Simulation summary

orthorhombic WMo2Ge6 (No. 69), (100) surface, 7.0 Å thick film / DFT (PBEsol) / work function: 4.41 eV
Ti4Pd (I4/mmm), (001) surface, 8.5 Å film / hybrid DFT (HSE06) / work function: 3.18 eV
monoclinic NiCu5Al4 (No. 8), (010) surface, 8.1 Å thick film / hybrid DFT (HSE06) / work function: 4.61 eV
monoclinic Pd8AuSn2 (No. 12), (110) surface, 7.8 Å thick film / HSEsol / work function: 4.66 eV
tetragonal Sr3Mg2 (No. 123), (101) surface, 12.3 Å thick film / AM05 / work function: 1.57 eV
monoclinic PtCu2Al (No. 12), (010) surface, 5.5 Å thick film / DFT (LDA) / work function: 4.48 eV
cubic elemental chromium (No. 229), (311) surface, 5.5 Å thick film / DFT (r2SCAN) / work function: 4.13 eV; vs experimental value: Cr (Im-3m): work function = 4.6 eV (average value)
hexagonal Mg3Y3Ir2Au (No. 189), (10-10) surface, 19.1 Å thick film / optB88-vdW / work function: 3.16 eV
monoclinic TiTaO4 (No. 13), (010) surface, 16.9 Å thick film / DFT (r2SCAN) / work function: 4.12 eV
Ca2PtAu (P4/mmm), (110) surface, 9.9 Å film / optB88-vdW / work function: 3.14 eV
Fe3Pt2Pd, film with its surfaces parallel to the (101) planes, film thickness ca. 10 Å, Miller indices {301} referred to the underlying tetragonal lattice / hybrid DFT (HSE06) / work function: 4.34 eV
CoZnSn, film with its surfaces parallel to the (100) planes, film thickness ~10 Å, plane indexed on the ordered lattice / DFT (PBEsol) / work function: 4.55 eV
triclinic W2Mo13 (No. 2), (001) surface, 12.8 Å thick film / hybrid DFT (HSE06) (remark: doubtful: a label or description may not fit the structure that was computed) / work function: 3.78 eV
tetragonal tin monoarsenide (No. 107), (100) surface, 9.9 Å thick film / DFT (PBEsol) / work function: 4.73 eV
cubic MgZrZn2 (No. 225), (110) surface, 20.7 Å thick film / AM05 / work function: 3.62 eV
La2Fe2O3S2 (I4/mmm), (100) surface, 7.9 Å film / DFT (r2SCAN) (remark: doubtful) / work function: 3.45 eV
orthorhombic CoTeI (No. 59), atomically thin sheet, number of layers: 1 / r²SCAN+rVV10 / work function: 5.27 eV
orthorhombic Sc4CP2 (No. 55), (100) surface, 12.9 Å thick film / HSEsol / work function: 3.71 eV
tetragonal Y2SbTe (No. 123), (110) surface, 15.3 Å thick film / DFT (LDA) / work function: 3.37 eV
Mn2Rh3Ge, film with its surfaces parallel to the (010) planes, ~13 Å thick, indexed on the ordered crystal's axes, outermost Mn replaced by Re / DFT (PBEsol) (remark: doubtful) / work function: 4.93 eV
Y2Pt4InAl, (10-10) film, about 8 Å thick, with Co for the outermost Pt / hybrid DFT (HSE06) (remark: doubtful) / work function: 3.42 eV
orthorhombic Ba3Pd2Ga2 (No. 71), (100) surface, 8.7 Å thick film / hybrid DFT (HSE06) / work function: 2.58 eV
SrMgLaIn, (110) film, about 14 Å thick, with Cd for the outermost In / hybrid DFT (HSE06) / work function: 2.98 eV
SrCa2Ir (Cmcm), (001) surface, 18.4 Å film / hybrid DFT (HSE06) / work function: 2.78 eV